Ge diffusion along the coincidence interface of Ir(111) with O-terminated α-quartz SiO2(0001), periodic interface cell with 13:4 surface cells, 13.9° between the lattices, SiO2 strain -0.4% × -0.4% by PBEsol (remark: the same calculation in r2SCAN missed its lab check; an idealized interface) -> energy difference between substitutional Ge and the most stable state of Ge there 0.08 eV, energy of the Ge–vacancy complex on Ir sites above the most stable Ge configuration there 0.13 eV
grain boundary diffusion of Ge along the Σ5 (210)[001] symmetric tilt grain boundary in fcc Ir by r2SCAN (remark: this method missed its lab check) -> energy difference between substitutional Ge and the most stable state of Ge there 0.00 eV, energy of the Ge–vacancy complex on Ir sites above the most stable Ge configuration there 1.10 eV, Ge interstitial(cy) energy relative to the Ge ground-state configuration there 1.12 eV
Ge atom migration along the coincidence-matched Rh(111)/TiN(111) heterointerface with Ti-terminated TiN, periodic interface cell with 16:13 surface cells, 13.9° between the lattices, TiN strain -0.4% × -0.4% by PBEsol (remark: the same calculation in r2SCAN missed its lab check; an idealized interface) -> energy difference between substitutional Ge and the most stable state of Ge there 0.00 eV
Ge diffusion along the Σ11 (113)[1-10] symmetric tilt grain boundary in fcc Rh by r2SCAN (remark: this method missed its lab check) -> energy difference between substitutional Ge and the most stable state of Ge there 0.00 eV, energy of the Ge–vacancy complex on Rh sites above the most stable Ge configuration there 1.32 eV, Ge interstitial(cy) energy relative to the Ge ground-state configuration there 2.13 eV